Simulation summary

We ran PBE+D3(BJ) on InGaO3 (I4/mcm) (at 12 GPa) and found that its calculated E$_g$ is 0.53 eV. Experimentally, InGaO3 (β-Ga2O3 type, C2/m) at ambient pressure has a band gap of 3.3 eV (approximate). When GaN$_5$O$_{14}$ (I-4) (+3% biaxial strain in the (001) plane) is calculated with rev-vdW-DF2, the calculated E$_g$ is 1.35 eV. When a sheet of ZrSnS4 (+1.5% uniaxial strain in its plane, at right angles to a shortest lattice vector) is calculated with GLLB-SC, the calculated E$_g$ is 1.10 eV. We ran DFT-HSE06 on a 2D slab of SnZrBi$_2$Br$_2$ and found that its calculated E$_g$ is 0.00 eV. We ran DFT-PBEsol on Sr2Zn3As2O2 (I4/mmm) and found that its calculated E$_g$ is 0.65 eV. We ran GW (G0W0@PBE) on ordered Cs$_{0.5}$Na$_{0.5}$HO (Pm) and found that its calculated E$_g$ is 4.99 eV. When RuNiCo (P3m1) (on the lattice of RuIrCo) is calculated with DFT-PBE (remark: doubtful), the calculated E$_g$ is 0.00 eV. We ran TPSS on LaAu$_2$ (Imma) and found that its calculated E$_g$ is 0.00 eV.